DFT results

Stillinger-Weber (force field) gives Zn5S3Te2 (C2) (under uniaxial strain of +3% in the [010] direction) a strain energy of 4.636 meV/atom and a σ (uniaxial, tension positive) of 2.146 GPa.
PET-OMAD-S+D3(BJ) (machine-learned potential) predicts that ZrS2 (R-3m) (+1% biaxial strain in the (0001) plane, other dimensions held) has a strain energy of 2.090 meV/atom and a ⟨σ∥⟩ (tension positive) of 1.595 GPa.
r2SCAN gives Sc2CuAgSn2S6 (Cm) (under uniaxial strain of +1% in the [100] direction) a strain energy of 0.275 meV/atom and a σ (uniaxial, tension positive) of 0.407 GPa.
r2SCAN+D3(BJ)-ATM gives In3AlP3As (Amm2) ((010) plane strained biaxially by -1.2%) a strain energy of 3.183 meV/atom and a ⟨σ∥⟩ (tension positive) of -1.730 GPa.
rev-vdW-DF2 predicts that As4Se3 (R-3m) (uniaxially strained by +1.5% along [1-100], zero transverse strain) has a strain energy of 1.643 meV/atom and a σ (uniaxial, tension positive) of 1.630 GPa.
PBEsol+D3 predicts that In3GaSe2S2 (R3m) ((0001) plane strained biaxially by -1%) has a strain energy of 1.504 meV/atom and a ⟨σ∥⟩ (tension positive) of -0.966 GPa.
TM gives BeTe (F-43m) (+0.5% biaxial strain in the (111) plane) a strain energy of 0.493 meV/atom and a ⟨σ∥⟩ (tension positive) of 0.720 GPa.
rev-vdW-DF2 predicts that BSe (R-3m) ((0001) plane strained biaxially by +2%) has a strain energy of 10.36 meV/atom and a ⟨σ∥⟩ (tension positive) of 4.930 GPa.
CHGNet 0.3.0 (machine-learned potential) gives YAgSeS (P3m1) ((0001) plane strained biaxially by -0.5%) a strain energy of 0.148 meV/atom and a ⟨σ∥⟩ (tension positive) of -0.195 GPa.
r2SCAN+rVV10 predicts that Sr2AlO3H (I4mm) ((110) plane strained biaxially by +1.5%) has a strain energy of 4.405 meV/atom and a ⟨σ∥⟩ (tension positive) of 3.553 GPa.
PET-OMat-S (machine-learned potential) predicts that Al3B2As5 (R3m) (+2.4% biaxial strain in the (10-10) plane) has a strain energy of 11.93 meV/atom and a ⟨σ∥⟩ (tension positive) of 3.965 GPa.
PBEsol+U gives TmBi2O4Br (P4/mmm) ((001) plane strained biaxially by +1.5%) (remark: doubtful: the cells may be in different spin or electronic states, so their differences needn't come from the stated change) a strain energy of -128.2 meV/atom.
MACE-MPA-0 (machine-learned potential) predicts that ScInAl2N4 (C2/m) (+2% biaxial strain in the (001) plane, other dimensions held) has a strain energy of 12.23 meV/atom and a ⟨σ∥⟩ (tension positive) of 8.955 GPa.
r2SCAN predicts that InGa2AlP4 (P-42m) ((001) plane strained biaxially by -0.5%) has a strain energy of 0.480 meV/atom and a ⟨σ∥⟩ (tension positive) of -0.670 GPa.
GFN1-xTB (tight binding) predicts that Ag4Cl3Br (I-42m) (under uniaxial strain of +1.5% in the [001] direction) has a strain energy of 0.184 meV/atom and a σ (uniaxial, tension positive) of 0.139 GPa.
MACE-MPA-0 (machine-learned potential) gives MgZn3S2Se2 (R3m) (+1% uniaxial strain along [0001], other dimensions held) a strain energy of 0.782 meV/atom and a σ (uniaxial, tension positive) of 1.092 GPa.